{"compound": "non-crystalline Al₂O₃ layer over a non-crystalline InGaZn₄O₇ underlayer", "system": "Ga atom (bonded to 4 O at 1.82 to 1.90 Å; 3.2 Å from the defect's centre; 3.5 Å into the amorphous InGaZn4O7 from the interface) at an O vacancy with added N (charge +2; spin moment 1 μB; 0.6 Å into the amorphous InGaZn4O7 from the interface) in a stack", "method": "PBEsol ΔSCF on HSE06 geometries", "remark": "atoms' shifts narrowly missed their lab check; one small model of the interface; includes a wider rearrangement of the stack", "initial-state part of the Ga 2p shift (relative to the same atom without the defect) [eV]": 0.19, "final-state (screening) part of the Ga 2p shift (relative to the same atom without the defect) [eV]": -0.08}
{"compound": "gaseous InCl3(CO)⁻", "system": "doublet, in loosely held pieces, anion of: carbonyltrichloroindium", "method": "ωB97X-D3(BJ)", "Hirshfeld charge on the In atom [e]": 0.26, "Hirshfeld charge on each Cl atom [e]": -0.41, "Hirshfeld spin population on the In atom": 0.66, "Hirshfeld spin population on each Cl atom": 0.10}
{"compound": "the third transition state in the aqueous cleavage of the Si-O bond of Si(OH)F2-OH by F⁻ with NH4⁺", "system": "3 further explicit waters, etchant at 1 mol/L, its parts already together, associative path; at this point: Si-O breaks and H transfer", "method": "ωB97M-V/SMD//B3LYP-D4", "Si-O Wiberg bond order (bond to the leaving group)": 0.38, "intrinsic atomic orbital charge on the central Si [e]": 2.01, "intrinsic atomic orbital charge on the leaving O [e]": -0.72}
{"compound": "atomic O adlayer on Al-terminated NiAl(100)", "system": "slab area 1.0 × 10⁻¹⁴ cm² per cell", "method": "rev-vdW-DF2", "remark": "not checked against measurements; the surface itself rearranges", "mean formation energy per adsorbate (12.1 per nm², against O2(g)) [eV]": -4.48}
{"compound": "diffusion of the interstitial C along the coincidence interface of tetragonal MoSi2(110) with Ti-terminated TiN(111)", "system": "matched at 4:9 surface cells, rotated by 0.1°, TiN strained by 0.9% and 0.6%", "method": "RPBE", "remark": "the same calculation in r2SCAN missed its lab check; an idealized interface", "migration barrier (along [-111]) [eV]": 1.96, "migration barrier (in the plane, perpendicular to [-111]) [eV]": 1.96, "migration barrier in the easiest direction minus the bulk's [eV]": 1.60, "migration barrier in the easiest direction minus the bulk's, plus the segregation energy [eV]": -1.71}
{"compound": "Ir(CH₂CHCH₂)(CO)₃* + O* → Ir(CH₂CHCH)(CO)₃* + OH* on Ir(211) (7.7 O/nm² precoverage)", "system": "slab area 1.82 × 10⁻¹⁴ cm² per cell", "method": "harmonic transition-state theory on optB88-vdW//rev-vdW-DF2", "remark": "the same calculation in rev-vdW-DF2 missed its lab check on clean surfaces' barriers; an adsorbed state may be short-lived; it may split as it lands; only an estimate, as no saddle converged; may be too fast, as any rise to the separated fragments isn't counted", "log10 of the forward rate constant in s⁻¹ (200 °C, per site at unit coverages)": 2.2, "log10 of the forward rate constant in s⁻¹ (300 °C, per site at unit coverages)": 4.1, "log10 of the forward rate constant in s⁻¹ (400 °C, per site at unit coverages)": 5.4}
{"compound": "gaseous Ru(cod)(CO)", "system": "name: carbonyl(1,5-cyclooctadiene)ruthenium", "method": "binary-encounter-Bethe (BEB) theory on G0W0 levels//ωB97X-D3(BJ)", "remark": "not checked against measurements", "electron-impact ionization rate coefficient (Maxwellian electrons, kT = 2 eV) [m³/s]": 2.2e-15, "electron-impact ionization rate coefficient (Maxwellian electrons, kT = 3 eV) [m³/s]": 1.2e-14, "electron-impact ionization rate coefficient (Maxwellian electrons, kT = 5 eV) [m³/s]": 5.9e-14, "electron-impact ionization rate coefficient (Maxwellian electrons, kT = 10 eV) [m³/s]": 2.6e-13}
{"compound": "ZB GaAs", "system": "vanadium-for-Ga substitution, charge 0, spin 1, about Td symmetry, nucleus: V with 4 As at 2.47 Å, part of the defect and with the most spin", "method": "DD-PBE0 on HSE06 geometries", "remark": "not checked against measurements", "quadrupole coupling eQVzz/h of ⁵¹V [MHz]": 0.00}
{"compound": "short-circuited RuO₂(100)/Pca2_1-Hf₀.₅Zr₀.₅O₂(001)/RuO₂(100) heterostructure with each electrode terminated by its O plane", "system": "8 cation planes thick, ordered alloy, rutile RuO2 strained to fit the film, abrupt single-domain model, polarization counted from cubic fluorite, with 1/2 O added and 1/2 H added for each outermost cation at its top interface", "method": "TASK on r2SCAN+rVV10 geometries", "remark": "not checked against measurements; sensitive to spin; such voltages were far off in lab checks, mostly with the wrong sign", "built-in voltage (top electron barrier minus bottom, at zero displacement field) [V]": 1.28}
{"compound": "Co(CH₂CHCH₂)(CO)₃(a) → Co(CO)₃(a) + CH₂CHCH₂(a), CoSi₂(110), Co/Si termination", "method": "rev-vdW-DF2", "remark": "this method missed its lab check; an adsorbed state has a lower form, perhaps behind a barrier; the path may rise further; only an estimate, as no saddle converged; further bonds break past the saddle", "activation barrier from the adsorbed reactant [eV]": 0.10}
{"compound": "Si2N2O", "space_group": "Cmc21", "system": "C on N's site next to C on N's site, charge 0, spin 1, about C1 symmetry, nucleus: Si with 1 O at 1.62 Å, 1 N at 1.72 Å and 2 C at 1.81 to 1.82 Å, 1.82 Å from the atom with the most spin", "method": "HSE06", "remark": "the isotropic part lacks core polarization", "principal ²⁹Si hyperfine value (smallest in size) [MHz]": 29.3, "principal ²⁹Si hyperfine value (middle in size) [MHz]": 31.7, "principal ²⁹Si hyperfine value (largest in size) [MHz]": 33.6}
{"compound": "α-quartz SiO2", "space_group": "P3221", "system": "Al on Si's site next to interstitial K, charge +1, spin 1/2, about C1 symmetry, nucleus: Si with 4 O at 1.60 to 1.63 Å, 3.47 Å from the atom with the most spin", "method": "r2SCAN on HSE06 geometries", "remark": "HSE06, which gave the structure, may spread the hole too far", "net spin on the atom (in its Voronoi cell) [electrons]": -0.002}
{"compound": "amorphous oxide with a metal composition of In:Ga:Zn = 1:4:1", "system": "O atom (bonded to 1 In and 2 Ga; 2.77 Å from the defect) at interstitial H (charge -1; as H on metal; nearest metals Ga at 1.5 Å, Ga at 2.6 Å, Ga at 2.6 Å, In at 2.9 Å and Zn at 3.2 Å)", "method": "r2SCAN", "remark": "not checked against measurements; a learned potential made the glass; usually not the lowest form at this charge; includes a lasting rearrangement of the glass; without the cell's charged background, about 0.2 eV higher per unit of positive charge; with the core hole its sign may differ", "initial-state O 1s binding-energy shift (relative to its element's mean in the defect-free film) [eV]": -0.18, "initial-state O 1s binding-energy shift (relative to the same atom without the defect) [eV]": 0.00}
{"compound": "pristine Mo(110)", "system": "band of the antisymmetric Mo-N stretch of NH2 bonded to two Mo (one mode per cell) at the reacting site before the step NH2* → NH* + H* (earlier: NH2 is adsorbed alone), computational cell 1.1 nm² in area", "method": "rev-vdW-DF2", "remark": "such values missed their lab check in r2SCAN+rVV10", "harmonic wavenumber [cm-1]": 330}
{"compound": "Mg₃CdTe₄", "space_group": "P-43m, cubic", "system": "Ta-for-Cd substitution (Ta_Cd), ordered alloy", "method": "HSE06", "lowest stable charge [e]": 0.00}
{"compound": "CuCl(110) surface", "system": "reaction Cu(Me2amd)* → Cu vacancy + Cu(Me2amd)(g) (Me2amd = N,N'-dimethylacetamidinate) at a top Cu atom (originally bonded to 3 Cl), periodic surface cell, 1.60 nm² in area", "method": "rev-vdW-DF2//r2SCAN+rVV10", "remark": "not checked against measurements; the whole slab distorted, so it may not be the real surface", "desorption energy of the etch product [eV]": 3.53}
{"compound": "C on O's site with added H near the interface of amorphous Al2O3 on β-Ga2O3(-201)", "system": "distance into β-Ga₂O₃ from interface 1: 0.8 Å", "method": "r2SCAN", "remark": "one site in one model; includes a wider rearrangement of the stack; the passivant doesn't stay bonded at the defect; an unsure charge correction; not checked against measurements", "binding energy (positive if bound) relative to a free H atom (charge +5 before and after) [eV]": 3.47, "binding energy (positive if bound) relative to a free H atom (Fermi level at mid-gap of β-Ga2O3) [eV]": 2.78}
{"compound": "fluorinated m-HfO₂(-111) at a coverage of 18.3 F atoms nm⁻²", "system": "surface Hf atom (bonded to 5 F and O, and to N of the adsorbate; 0.7 Å below the adsorbate-free surface's top heavy atom) beside intact adsorbed ZrCp(NMe2)3, at a coverage of 0.76/nm²", "method": "r2SCAN ΔSCF on r2SCAN+rVV10 geometries", "remark": "its lab check passed, but had no case like this; the surface is metastable, as it has a lower form; partly dissociated, with a bond stretched by over 18%; a bond of the surface opens; less sure for a transition metal in a compound", "initial-state part of the Hf 4f7/2 shift (relative to the substrate's own line) [eV]": 1.28}
{"compound": "amorphous In-Zn-O with In:Zn = 2:1", "system": "O atom (bonded to 2 In and 2 Zn at 1.95 to 2.18 Å), quenched sample no. 7, free of defects", "method": "r2SCAN", "remark": "such values missed their lab check; a learned potential made the glass", "quadrupole coupling C_Q of ¹⁷O [MHz]": 3.03, "field-gradient asymmetry η": 0.27}
{"compound": "amorphous In-Ga-Zn oxide (In:Ga:Zn = 5:1:3)", "system": "O atom (bonded to 2 In and 2 Zn at 2.01 to 2.18 Å), defect-free, quenched sample 5", "method": "HSE06 on r2SCAN geometries", "remark": "such values missed their lab check; a learned potential made the glass", "quadrupole coupling C_Q of ¹⁷O [MHz]": 2.00}
{"compound": "Ti at the Σ5 (001) twist grain boundary in fcc Al", "system": "substituting for Al, 2.51 solute atoms per nm²", "method": "r2SCAN", "shortest Ti-Al distance [Å]": 2.76, "expansion normal to the boundary, relative to the clean one [Å]": -0.01}
{"compound": "amorphous oxide with a metal composition of In:Ga:Zn = 1:3:6", "system": "O atom (bonded to 1 Ga and 3 Zn at 1.90 to 2.12 Å), quenched sample no. 7, free of defects", "method": "r2SCAN", "remark": "such values missed their lab check; a learned potential made the glass", "quadrupole coupling C_Q of ¹⁷O [MHz]": 1.28, "field-gradient asymmetry η": 0.83}
{"compound": "amorphous Ga-Zn-O with Ga:Zn = 1:1", "system": "Zn atom (bonded to 4 O; 3.74 Å from the defect) at interstitial H (charge -1; as a hydroxyl; nearest metals Zn at 2.4 Å, Zn at 2.4 Å, Zn at 2.6 Å, Zn at 2.7 Å and Zn at 3.2 Å)", "method": "r2SCAN", "remark": "such values missed their lab check; a learned potential made the glass; metals trap two of the electrons; includes a lasting rearrangement of the glass", "quadrupole coupling C_Q of ⁶⁷Zn [MHz]": -27.5, "field-gradient asymmetry η": 0.82}
{"compound": "reaction of WHCl₅ with H₂ to form WH₂Cl₄ and HCl in the gas phase", "method": "ωB97M-V//ωB97X-D3(BJ)", "remark": "this method missed its lab check on activation energies; a lower saddle may exist", "activation enthalpy at 298 K (from separated reactants, singlet path) [kJ/mol]": 86.6}
{"compound": "InF₃(01-12) surface", "system": "reaction In* + 3 F* + N2H4(g) → In vacancy + InF3(N2H4)(g) at a top In atom (originally bonded to 6 F), periodic surface cell, 1.17 nm² in area", "method": "rev-vdW-DF2//r2SCAN+rVV10", "remark": "not checked against measurements", "overall reaction energy per atom removed [eV]": 2.84}
{"compound": "RhH(CO)₃ + SiHCl₃ → RhH₂(SiCl₃)(CO)₃ (gas phase, oxidative addition)", "method": "transition-state theory with Eckart tunneling on ωB97M-V//ωB97X-D3(BJ)", "remark": "this method missed its lab check on rates; overstated, as the saddle lies below the reactants; may be far slower at low pressure", "log10 of the rate constant in cm³ molecule⁻¹ s⁻¹ (100 °C, high-pressure limit)": -14.1, "log10 of the rate constant in cm³ molecule⁻¹ s⁻¹ (200 °C, high-pressure limit)": -14.4, "log10 of the rate constant in cm³ molecule⁻¹ s⁻¹ (300 °C, high-pressure limit)": -14.6, "log10 of the rate constant in cm³ molecule⁻¹ s⁻¹ (400 °C, high-pressure limit)": -14.8}
{"compound": "amorphous SiO₂ on an amorphous InGaZnO₄ substrate (structural model 2)", "system": "O atom (bonded to 2 Ga at 1.83 to 1.85 Å and 1 Zn at 2.11 Å; 2.6 Å from the defect's centre; 3.2 Å into the amorphous InGaZnO4 from the interface) at an O vacancy with 2 N in place of 2 O beside it (charge +6; 4.0 Å into the amorphous InGaZnO4 from the interface) in a stack", "method": "HSE06 ΔSCF", "remark": "atoms' shifts narrowly missed their lab check; one small model of the interface; includes a wider rearrangement of the stack; an unsure alignment; atoms move off their sites; the defect has rebonded away from its first site", "core-level O 1s binding-energy shift (relative to the mean line inside the amorphous InGaZnO4 without the defect) [eV]": 1.65}
{"compound": "amorphous In-Zn-O with In:Zn = 1:1", "system": "O atom (bonded to 2 In and 1 Zn; 3.59 Å from the defect) at an O vacancy (charge 0; the missing O was bonded to 1 In and 2 Zn; nearest metals Zn at 1.7 Å, In at 1.8 Å, Zn at 2.3 Å, Zn at 3.4 Å and Zn at 3.5 Å)", "method": "HSE06 on r2SCAN geometries", "remark": "such values missed their lab check; a learned potential made the glass; the structure isn't a minimum in HSE06", "quadrupole coupling C_Q of ¹⁷O [MHz]": 4.01}
{"compound": "amorphous In-Ga-Zn oxide (In:Ga:Zn = 3:1:1)", "system": "O atom (bonded to 3 In; 3.46 Å from the defect) at an O vacancy (charge +2; the missing O was bonded to 3 In and 1 Zn; nearest metals In at 2.5 Å, In at 2.6 Å, Zn at 2.7 Å, In at 2.9 Å and In at 3.4 Å)", "method": "r2SCAN", "remark": "such values missed their lab check; a learned potential made the glass", "quadrupole coupling C_Q of ¹⁷O [MHz]": 6.26, "field-gradient asymmetry η": 0.26}
{"compound": "initially clean Cu(111) with 9.1 F atoms added per nm²", "system": "recoil ejection of Cu from the surface, one trajectory following a 5.908 eV push of Cu directly away from the surface along its normal, 9 Cu-Cu and 2 Cu-F bonds holding it, 1.33 Å beneath the uppermost atom, 0.66 nm² cell at 0 K", "method": "r2SCAN molecular dynamics", "remark": "may be off, as the trajectory didn't conserve energy well", "force pulling the Cu back (at 112.27 fs) [eV/Å]": 1.08, "force pulling the Cu back (at 135.15 fs) [eV/Å]": 0.94, "force pulling the Cu back (at 167.84 fs) [eV/Å]": 0.42}
{"compound": "amorphous In-Ga-O with In:Ga = 3:1", "system": "O atom (bonded to 3 In at 2.13 to 2.22 Å), quenched sample no. 8, free of defects", "method": "HSE06 on r2SCAN geometries", "remark": "such values missed their lab check; a learned potential made the glass", "quadrupole coupling C_Q of ¹⁷O [MHz]": 3.27}
{"compound": "step in which adsorbed Ni(CO)₄ and adsorbed O react to give adsorbed Ni(CO)₃ and adsorbed CO₂ on Ni(111)", "method": "optB88-vdW//rev-vdW-DF2", "remark": "this method puts whole depositions too far uphill", "reaction energy (each species adsorbed separately) [eV]": 0.06}